Computed values

When D019 AlNi3 is calculated with r2SCAN + SOC, the Ni orbital moment for magnetization along [120] is 0.020 Bohr magnetons and the orbital moment μ_L of Ni for spins parallel to the a axis is 0.020 Bohr magnetons.